First-principles data

Calculations on Cs4Mg2Cd2As3P [Fmm2] with HSE yield a formation energy of -0.6 eV/atom. With MS-B86bl, we obtain for tetragonal HfNb₂Au [P4/mmm] (remark: doubtful) a mean Fermi velocity of 3.147 10⁵ m/s. With GGA-PBEsol, we obtain for KSrRhF6 [P312] (+0.5% biaxial strain in the (11-20) plane) an energy relative to the unstrained cell of 0.150 meV/atom and a mean in-plane stress, positive in tension of 0.292 GPa. With LDA, we obtain for orthorhombic ZrRhPdAg [Pmmm] a density of states within about 0.2 eV of the Fermi level of 0.205 states/eV per atom and a mean Fermi velocity of 3.998 10⁵ m/s. Calculations on tetragonal AgCu₂I₄ [P4̄2m] with GGA-PBEsol yield an elastic constant C33 of 27.29 GPa, an elastic constant C44 of 10.31 GPa, a Poisson's ratio (Hill average) of 0.346, a longitudinal speed of sound in a polycrystal of 2.495 km/s, a transverse speed of sound in a polycrystal of 1.211 km/s and an elastic Debye temperature of 129.3 K. Calculations on monoclinic ordered SnS₁.₅Te₀.₅ [Pm] with HSEsol yield a calculated band gap of 0.4 eV. Calculations on CaTiPd2 [P4/mmm] with LDA yield a volume of 18 Å³/atom. Calculations on Zn2HfO4 [C2/m] with HSE06+BSE yield a refractive index at 589 nm with excitons of 2.014.